- BaCd(110) surface (Pm-3m, No. 221), thickness t = 5.9 Å: HSE06 (remark: doubtful: it includes the strain energy of another functional's geometry) surface energy 0.4 J/m²
- Fe4PtNi(110) surface (Pmmm, No. 47), thickness t = 6.2 Å: PET-OMat-S (machine-learned potential) surface energy 1.9 J/m²
- YRhPO(100) surface (P4/nmm, No. 129), thickness t = 7.8 Å: MACE-MPA-0 (machine-learned potential) surface energy 1.0 J/m²
- GdScSb(100) surface (P4/nmm, No. 129), thickness t = 8.6 Å: MACE-MPA-0 (machine-learned potential) surface energy 1.0 J/m²
- LaRhSn2(001) surface (Cmcm, No. 63), thickness t = 6.9 Å: rev-vdW-DF2 (remark: doubtful: it includes the strain energy of another functional's geometry) surface energy 1.0 J/m²
- SrYSe2F(100) surface (P4/nmm, No. 129), thickness t = 8.1 Å: optB88-vdW (remark: doubtful: it includes the strain energy of another functional's geometry) surface energy 0.8 J/m²
- ZrRuPdGa(100) surface (I-4m2, No. 119), thickness t = 8.4 Å: PBEsol surface energy 2.0 J/m²
- KInSbH(11-20) surface (R3m, No. 160), thickness t = 11.3 Å: PET-OMat-S+D3(BJ) (machine-learned potential) surface energy 0.5 J/m²
- TiMnPtAl(110) surface (F-43m, No. 216), thickness t = 6.3 Å: r2SCAN+rVV10 surface energy 1.9 J/m²
- Hf2Ti3CN4 (I4mm), (110) surface, 4.4 Å film: r²SCAN surface energy 1.6 J/m²
- CdHg4Te5(100) surface (I-4m2, No. 119), thickness t = 6.9 Å: r²SCAN surface energy 0.2 J/m²
- K2Li2ThS4 (C2/m), (010) surface, 8.2 Å film: PET-MAD-S 1.6 (machine-learned potential) surface energy 0.8 J/m²
- Zn2SnAs3(010) surface (Cc, No. 9), thickness t = 12.2 Å: HISS (remark: doubtful: it includes the strain energy of another functional's geometry) surface energy 0.7 J/m²
- CdHg2Zn2Se5(100) surface (I-4m2, No. 119), thickness t = 6.3 Å: r2SCAN+D4 surface energy 0.4 J/m²
- NiAgCu5 (R3m), (11-20) surface, 6.5 Å film: PBEsol surface energy 1.7 J/m²
- SrCu2As2(100) surface (P4/nmm, No. 129), thickness t = 4.2 Å: optPBE-vdW (remark: doubtful: it includes the strain energy of another functional's geometry) surface energy 0.7 J/m²